Compound, Space group, Functional, D(E) averaged from about 0.2 eV below to about 0.2 eV above EF [states/eV per atom]
AgAl4Pt2Ru, R-3m, GAM, 0.186